Calculated properties

When Sc$_4$Ge$_3$ (I$\bar{4}$3d) is calculated with rev-vdW-DF2, the N(E) within ~0.4 eV of E$_F$ is 0.541 states/eV per atom. We ran HSE06 on Nb$_6$CN$_5$ (P$\bar{6}$m2) and found that its N(E) within ~0.4 eV of E$_F$ is 0.230 states/eV per atom. We ran r²SCAN on $\mathrm{Co_{Fe}}$ in RuFeSi (Cmcm) (8.33% Co) and found that its N(E) within ~0.4 eV of E$_F$ is 0.637 states/eV per atom, its spin polarization around the Fermi energy is -44.48 %, its total spin moment per cell is 32.01 Bohr magnetons and its largest local magnetic moment (spin contribution) is 2.534 Bohr magnetons. We ran rMS-RPBEl on $\mathrm{Te_{Pd}}^{×}$ (site 3 of 5) in CrPd$_{14}$Te (P4/mmm) (32-atom cell) and found that its N(E) within ~0.4 eV of E$_F$ is 1.070 states/eV per atom, its spin polarization around the Fermi energy is 15.93 % and its largest local magnetic moment (spin contribution) is 3.332 Bohr magnetons. When substitutional Sb on the Co site (SbCo) in IrCoF6 (R-3) (substituted fraction x = 1/4) is calculated with PBEsol, the N(E) within ~0.4 eV of E$_F$ is 0.705 states/eV per atom, the spin polarization around the Fermi energy is -50.50 %, the total spin moment per cell is 12 Bohr magnetons and the largest local magnetic moment (spin contribution) is 2.724 Bohr magnetons. We ran r²SCAN on $\mathrm{Cd_{Zn}}$ in BaLaZn$_2$Si$_2$ (P$\bar{3}$m1) (1 in 8) and found that its N(E) within ~0.4 eV of E$_F$ is 0.474 states/eV per atom. When $\mathrm{La_{Ba}}$ (6-fold site) in Ba$_4$RhO$_6$ (I4/mmm) (1 in 12) is calculated with PBEsol, the N(E) within ~0.4 eV of E$_F$ is 0.303 states/eV per atom. When $\mathrm{Sc_{Hf}}$ in Hf$_2$Ge (I4/mcm) (1 in 16) is calculated with r²SCAN, the N(E) within ~0.4 eV of E$_F$ is 0.450 states/eV per atom.